First-principles data

- Rh2MnIn intermetallic (P4/mmm), parallel magnetic moments: optPBE-vdW cell volume per atom 15.6 Å³/atom
- MnCoIn (I4mm): WC average DOS within approximately ±0.2 eV of the Fermi level 0.703 states/eV per atom, mean carrier speed at the Fermi energy 3.108 10⁵ m/s, spin polarization near EF -36.30 %, highest spin moment of any atom 3.224 Bohr magnetons
- TaNa2CsSe3O (Cm), at 2 GPa: GW (G0W0 from HSE06) calculated minimum direct band gap 4.716 eV
- MoCo3Si2 (molybdenum cobalt silicide) (P4/mmm): LDA magnetization M 0.00 μB/atom